Simulation summary

- reaction HCl* + O* → OH* + Cl* on Si-terminated ZrSi2(021) (axes c < a < b): r2SCAN+rVV10//rev-vdW-DF2 (remark: not checked against measurements) reaction energy (each species adsorbed separately) -1.65 eV
- Si(001)-2×1 without spectator adsorbates, loss peak (mostly the Ge-H stretch of GeH bonded to three Si) in the infrared difference spectrum (after less before, reacting groups only, field normal to the surface, 20 cm-1 line width) of the step Cl* + H* → HCl(g) (at the two atoms of one dimer (Si-Cl and Ge-H)), cell area 2.4 nm²: r2SCAN+rVV10 (remark: not checked against measurements; the product may have lower forms) infrared intensity lost (per cell, as that of one line of the same height) 16 km/mol
- NbAl3 (space group I4/mmm), Sn on Al's site, the lowest of the inequivalent sites, rich limits set by the pure elements or spontaneous vacancies, ignoring other compounds: PBEsol on r2SCAN geometries (remark: not checked against measurements) solution energy (Nb-rich, Sn from bulk Sn) 0.17 eV, solution energy (Al-rich, Sn from bulk Sn) 0.74 eV
- a-Si3N4 with F and NH (rearranged) in which 5.2 N per nm² have each become 3 F, removal of one surface atom as SiF4(g), 1.16 nm² surface cell: r2SCAN+rVV10 (remark: not checked against measurements; a rebuilt layer, which a real surface needn't reach; an upper bound; one patch of a glass that a learned potential made) removal energy (at the easiest site found, with any ligands taken from the surface) 2.70 eV
- SiHCl3* → SiCl3* + H* on Br-precovered, Si-terminated Mo3Si(110) (7.4 Br/nm²), surface cell area 1.35 nm²: optB88-vdW//rev-vdW-DF2 (remark: the same calculation in rev-vdW-DF2 missed its lab check on clean surfaces' barriers; the layer rearranges into a higher form than its reference, and a lower one may exist; DFT didn't follow the whole path; it binds differently on the clean surface; the clean surface's value is doubtful) energy of the transition state less that on the clean surface, both relative to the gas 1.53 eV
- SiH2I2 adsorbed on Si-terminated PtSi(011) (axes b < a < c) precovered with 3.8 CH3 per nm², surface cell area 1.58 nm²: rev-vdW-DF2 net Bader charge on the adsorbate 0.00 e, work function change on adsorption 0.06 eV, highest harmonic wavenumber of the adsorbate 2179 cm-1
- carbon on the oxygen site with added hydrogen near the interface of a-HfO2 on a-InGaZnO4, distance from interface 1 into the amorphous InGaZnO4: 3.1 Å: HSE06 (remark: one site in one model; its depth differs with its charge; this method missed its lab check) isotropic C-13 hyperfine coupling of the atom with the most spin (charge state 0) 87.9 MHz
- intermediate of the gas-phase ligand exchange Ta(N(CH3)2)5 + SiH2Cl2 → Ta(N(CH3)2)4Cl + SiH2ClN(CH3)2, on the singlet surface, new bonds made with the old ones still present: ωB97X-D3(BJ) Si-N distance (bond that the reaction forms) 1.94 Å, Si-N Mayer bond order (bond that the reaction forms) 0.68
- diffusion of the Co self-interstitial along the coincidence interface of B20 CoSi(001) with Ti(0001), 6:15 coincidence cell, rotation angle 0°, Ti strained by 3.4% and -0.5%: r2SCAN (remark: this method missed its lab check; an idealized interface; the host has moments that may be an artifact; not relaxed in its magnetic state; r2SCAN probably overstates its magnetism; may not be fully relaxed; the interface was relaxed in a higher electronic state) segregation energy from the same defect in bulk CoSi (negative if bound) -4.72 eV
- pristine W(110) surface, reaction F* + SiF3* → SiF4 (ligand's removal by a reducing agent's fragment; following SiF4 → SiF3* + F*; the grafted Si is bonded to three W of the surface), 1.13 nm² surface cell: r2SCAN+rVV10 zero-point correction to the reaction energy (to the separated products) 0.03 eV
- a-Ru60Al15N25, generated by melt quenching: PBEsol (remark: its elements have begun to separate, so it may depend on the cell's size; a learned potential made the glass) typical distance from Al to the nearest Al 2.84 Å, typical distance from Al to the nearest N 1.91 Å, typical distance from Al to the nearest Ru 2.54 Å, typical distance from N to the nearest N 2.72 Å, typical distance from N to the nearest Ru 1.96 Å, typical distance from Ru to the nearest Ru 2.56 Å
- α-Al2O3 (space group R-3c), La on Al's site next to interstitial H, in its lowest form at each charge: HSE06 (remark: not checked against measurements) lowest principal value of the elastic dipole (positive if it expands the crystal) (charge -1, Fermi level at the valence band top) 14.0 eV, middle principal value of the elastic dipole (positive if it expands the crystal) (charge -1, Fermi level at the valence band top) 44.3 eV, highest principal value of the elastic dipole (positive if it expands the crystal) (charge -1, Fermi level at the valence band top) 58.0 eV
- the reaction Sc(MeCp)3* → Sc(cyclo[C(CH2)CHCHCHCH])(MeCp)2* + H* on Al/Sc-terminated Al3Sc(111) precovered with 3.4 C2H5 per nm², 2.03 nm² cell: harmonic transition-state theory on r2SCAN+rVV10//rev-vdW-DF2 (remark: the same calculation in rev-vdW-DF2 missed its lab check on clean surfaces' barriers; the surface itself rearranges; the layer rearranges into a higher form than its reference, and a lower one may exist; any barrier to entering the layer is left out; may be too fast, as any rise to the separated fragments isn't counted) log10 of the reaction probability per collision from the gas (300 °C, if the layer doesn't block it) -9.7
- CHCF adsorbed on the Ir(100) surface: rev-vdW-DF2 shortest bond from adsorbate C to surface Ir 2.10 Å, C-H bond length within the adsorbate 1.10 Å, C-C bond length within the adsorbate 1.45 Å, C-F bond length within the adsorbate 1.36 Å
- otherwise H-covered Si0.25Ge0.75(001)-2×1, strained to the lattice of Si (−3.0%), reaction B2H6(g) → BH3* + BH3(g) (dissociative adsorption) at the two atoms of one dimer (bare Si and bare Si), 2.36 nm² cell: rev-vdW-DF2//r2SCAN+rVV10 (remark: not checked against measurements; one random arrangement of the alloy) adsorption energy before reaction (negative if bound) -0.27 eV, reaction energy (from the separated reactants to the separated products) 0.12 eV
- SiO2 on 4H-SiC(0001) and (000-1), C atom (bonded to 4 Si at 1.87 to 2.01 Å; 2.9 Å from the defect's centre; 1.5 Å into the 4H-SiC from the interface at the Si face (0001) of 4H-SiC) at a C vacancy (charge 0; 3.8 Å into the 4H-SiC from the interface at the Si face (0001) of 4H-SiC) in a stack: PBEsol ΔSCF on HSE06 geometries (remark: atoms' shifts narrowly missed their lab check; one small model of the interface) core-level C 1s binding-energy shift (relative to the same atom without the defect) 0.13 eV, initial-state part of the C 1s shift (relative to the same atom without the defect) 0.34 eV, final-state (screening) part of the C 1s shift (relative to the same atom without the defect) -0.21 eV
- c-boron phosphide, substitutional Ta impurity at the B site, q = +2, Ta displaced from the lattice site after relaxation: HSE06 (partly with r2SCAN force constants) + T-matrix (remark: not checked against measurements; from a small supercell, whose images affect the defect strongly) lowest resonant phonon-scattering frequency (sharp or broad, from the scattering phase shifts) 3.1 THz
- nitrogen on the oxygen site with added hydrogen near the interface of a-Al2O3 on a-InGaZn4O7, distance from interface 1 into the amorphous InGaZn4O7: 2.2 Å: r2SCAN (remark: one site in one model; includes a wider rearrangement of the stack; the passivant doesn't stay bonded at the defect; an unsure charge correction; its depth differs with its charge; not checked against measurements) binding energy (positive if bound) relative to a free H atom (Fermi level at the VBM of amorphous InGaZn4O7) 3.98 eV
- CH3O adlayer on the Al-terminated NiAl(100) surface, surface cell area 1.0 nm²: rev-vdW-DF2 work function (10.0 per nm²) 2.65 eV, mean Bader charge per adsorbate (10.0 per nm²) -0.89 e, work function (11.0 per nm²) 2.40 eV, mean Bader charge per adsorbate (11.0 per nm²) -0.89 e, work function (12.1 per nm²) 2.15 eV, mean Bader charge per adsorbate (12.1 per nm²) -0.90 e
- gas-phase dissociative electron attachment e⁻ + ZrH(vinyl)3 → ZrH(vinyl)2⁻ (rearranged) + C2H3: B2GP-PLYP-D3(BJ)//ωB97X-D3(BJ) (remark: not checked against measurements; a ground state's spin is unsure) thermochemical threshold energy at 0 K 2.83 eV
- a-InGaZnO (In:Ga:Zn = 2:3:1), O atom (bonded to 2 In and 1 Ga; 3.25 Å from the defect) at an O vacancy holding one H (charge +1; as H on metal; the missing O was bonded to 1 In, 1 Ga and 1 Zn; nearest metals In at 1.7 Å, Zn at 2.1 Å, Ga at 2.4 Å, In at 3.2 Å and In at 3.4 Å): HSE06 on r2SCAN geometries (remark: such values missed their lab check; a learned potential made the glass; includes a lasting rearrangement of the glass) quadrupole coupling C_Q of ¹⁷O 3.73 MHz
- breaking of the Al-As bond in a cluster model of AlAs, Al(OH)2(H2O)-AsH2, on reaction with HBr in the aqueous phase, 3 additional explicit water molecules, 1 M preassociated etchant, direct pathway without adduct formation: ωB97M-V/SMD//B3LYP-D4 (remark: this method missed its lab check; the metal has fewer neighbors than in many solids, so may react far more easily than its film; the metal may hold too few waters; ωB97M-V's barriers on metals are below measured ones) Gibbs energy barrier at 25 °C (largest rise from the reactants or any minimum reached first) 52.3 kJ/mol, log10 of the Eyring rate per bond in s⁻¹ (25 °C, 1 mol/L of preassociated etchant) 3.6
- amorphous In-Ga-Zn oxide (In:Ga:Zn = 10:1:1), O atom (bonded to 4 In; 3.60 Å from the defect) at an O vacancy (charge 0; the missing O was bonded to 4 In; nearest metals In at 1.5 Å, In at 1.9 Å, In at 2.4 Å, In at 2.6 Å and In at 3.7 Å): r2SCAN (remark: such values missed their lab check; a learned potential made the glass; includes a lasting rearrangement of the glass) quadrupole coupling C_Q of ¹⁷O 2.13 MHz, field-gradient asymmetry η 0.62
- zinc-blende InP (space group F-43m), Se on P's site next to a vacancy of In, charge -1, spin 1/2, about Cs symmetry, nucleus: Se with 3 In at 2.64 to 2.66 Å, part of the defect, 4.17 Å from the atom with the most spin: DD-PBE0 on HSE06 geometries (remark: the isotropic part lacks core polarization) isotropic ⁷⁷Se hyperfine coupling a -1.02 MHz, axial ⁷⁷Se hyperfine coupling b (A∥ = a + 2b) 1.65 MHz